Within r2SCAN, a neutral indium vacancy in monoclinic InGa4AlAs6 (space group Pm) (48-atom simulation cell, with respect to the elemental phases) is found to have a formation energy of 3.40 eV.
Within r2SCAN, a neutral Sc-on-Ir antisite in Sc2IrO6 (space group P42/mnm) (36-atom cell, from the pure elements) is found to have a formation energy of -4.76 eV.
Within PBEsol, a neutral gold vacancy in tetragonal AuGeAs2 (space group I-42d) (32-atom simulation cell, with respect to the elemental phases) is found to have a formation energy of 1.00 eV.
Within HSE06, a neutral Ga-on-Al antisite in BaGaAl (space group P4/nmm) (24-atom cell, from the pure elements) (remark: doubtful: it includes the strain energy of another functional's geometry) is found to have a formation energy of -0.12 eV.
Within r2SCAN+rVV10, a neutral rhodium vacancy in hexagonal Cr2RhN (space group P-6m2) (36-atom simulation cell, with respect to the elemental phases) is found to have a formation energy of 3.36 eV.
Within PET-OMat-S (machine-learned potential), a neutral silicon-on-manganese antisite defect in orthorhombic MnAlSi (space group Pnma) (24-atom simulation cell, with respect to the elemental phases) is found to have a formation energy of 3.81 eV.
Within HSE06, a neutral Zr vacancy in Zr2Fe3Ge (space group P63/mmc) (36-atom cell, from the pure elements) (remark: doubtful: it includes the strain energy of another functional's geometry) is found to have a formation energy of 2.36 eV.
A neutral antimony-on-tellurium antisite defect (3-fold site) in rhombohedral BiSb2Te4 (space group R-3m) (28-atom simulation cell, with respect to the elemental phases) was studied in PET-OMAD-S (machine-learned potential) (remark: doubtful: it includes the strain energy of another functional's geometry), where its formation energy equals 0.03 eV.
A neutral Ga-on-Sb antisite in GaSb (space group P42/mnm) (32-atom cell, Ga-rich) was studied in r2SCAN (remark: doubtful), where its formation energy equals 0.94 eV.
A neutral Li interstitial in HC2N3 (space group Cmc21) (72-atom cell, from the pure elements) was studied in MACE-MPA-0 (machine-learned potential), where its formation energy equals -0.80 eV.
Within r2SCAN+SOC, a neutral copper vacancy in hexagonal Y2AuCuSi2 (space group P-6m2) (24-atom simulation cell, with respect to the elemental phases) is found to have a formation energy of 1.34 eV.
Within HSE06, a neutral titanium vacancy (13-fold site) in hexagonal Ti6PtGe2 (space group P-62m) (27-atom simulation cell, with respect to the elemental phases) (remark: doubtful: it includes the strain energy of another functional's geometry) is found to have a formation energy of 3.31 eV.
Within PET-OMAD-S (machine-learned potential), neutral hydrogen in an interstitial position in hexagonal Zr4C3P (space group P6_3/mmc) (48-atom simulation cell, with respect to the elemental phases) is found to have a formation energy of 0.43 eV.
A neutral platinum vacancy (site 2 of 3) in orthorhombic Ba2Pt5Ga4 (space group Fmmm) (33-atom simulation cell, with respect to the elemental phases) was studied in HSE06 (remark: doubtful: it includes the strain energy of another functional's geometry), where its formation energy equals 1.79 eV.
Within r2SCAN, a neutral rhodium-on-iridium antisite defect (next to 8 Co and 4 Ni) in tetragonal Ir2RhCo4Ni (space group P4/mmm) (32-atom simulation cell, with respect to the elemental phases) (remark: doubtful) is found to have a formation energy of -0.10 eV.
Within TM, a neutral rhenium self-interstitial in trigonal MgAcReO6 (space group P312) (27-atom simulation cell, with respect to the elemental phases) (remark: doubtful: it includes the strain energy of another functional's geometry) is found to have a formation energy of 1.82 eV.
A neutral Au vacancy in V5Au (space group Cmmm) (24-atom cell, Au-rich) was studied in PET-MAD-S 1.6 (machine-learned potential), where its formation energy equals 2.13 eV.
A neutral hafnium-on-scandium antisite defect in rhombohedral ScHfN2 (space group R-3m) (28-atom simulation cell, with respect to the elemental phases) was studied in OFR2 (remark: doubtful: it includes the strain energy of another functional's geometry), where its formation energy equals 0.51 eV.
A neutral calcium vacancy in tetragonal CaRu2P2 (space group I4/mmm) (25-atom simulation cell, with respect to the elemental phases) was studied in PET-OMAD-S (machine-learned potential), where its formation energy equals 3.04 eV.
A neutral platinum vacancy in hexagonal Mg4IrPtSi2 (space group P-6m2) (32-atom simulation cell, with respect to the elemental phases) was studied in HSE06 (remark: doubtful: it includes the strain energy of another functional's geometry), where its formation energy equals 4.86 eV.
A neutral palladium vacancy in monoclinic PdAu (space group C2/m) (Pd-rich limit, 36-atom supercell) was studied in PBEsol, where its formation energy equals 1.16 eV.
A neutral nitrogen self-interstitial in trigonal Ta4Nb4CN3 (space group P3m1) (48-atom simulation cell, with respect to the elemental phases) was studied in WC (remark: doubtful: it includes the strain energy of another functional's geometry), where its formation energy equals -2.09 eV.
A neutral Cd vacancy (site 6 of 8) in Cd8SSe7 (space group P3m1) (48-atom cell, from the pure elements) was studied in LDA (remark: doubtful: it includes the strain energy of another functional's geometry), where its formation energy equals 3.57 eV.
Within r2SCAN, a neutral Cu vacancy in CrCuAl (space group P4/nmm) (24-atom cell, from the pure elements) is found to have a formation energy of 0.91 eV.